SrTi$_{2}$F$_{11}$ in No. 2 by r²SCAN => ΔH$_{f}$ -3.5 eV per atom
Ti$_{4}$MoCo$_{5}$ in No. 123 by r²SCAN => ΔH$_{f}$ -0.3 eV per atom
Ra$_{2}$UO$_{3}$N in No. 71 by r²SCAN => ΔH$_{f}$ -2.8 eV per atom
Sr2IrPt3Al4 in P-4m2 by r²SCAN => ΔH$_{f}$ -1.0 eV per atom
BaLaCdNbO$_{6}$ in No. 1 by r²SCAN => ΔH$_{f}$ -2.9 eV per atom
Zr$_{2}$RhGa in No. 11 by r²SCAN => ΔH$_{f}$ -0.7 eV per atom
Tl$_{2}$YPaSe$_{4}$ in No. 10 by r2SCAN+rVV10 => ΔH$_{f}$ -1.3 eV per atom
CoP$_{2}$O$_{7}$ in No. 14 by r2SCAN+U => ΔH$_{f}$ -1.9 eV per atom
TlNp2Br8 in P-1 by r2SCAN+rVV10 => ΔH$_{f}$ -1.6 eV per atom
MnCo2Ni8 in C2/m by r²SCAN => ΔH$_{f}$ -0.1 eV per atom
C$_{18}$H$_{13}$AuFP in No. 2 by r2SCAN+rVV10 => ΔH$_{f}$ 0.0 eV per atom
Nb$_{2}$VGe$_{6}$ in No. 21 by r²SCAN => ΔH$_{f}$ -0.3 eV per atom
Ta$_{3}$Nb$_{4}$Mo$_{2}$ in No. 12 by r²SCAN => ΔH$_{f}$ -0.1 eV per atom
La2AuGa4Al3 in P-4m2 by r²SCAN => ΔH$_{f}$ -0.6 eV per atom
K2Cu2TeO6 in C2/m by r²SCAN => ΔH$_{f}$ -1.3 eV per atom
Y$_{4}$SnC$_{2}$S in No. 187 by r²SCAN => ΔH$_{f}$ -1.1 eV per atom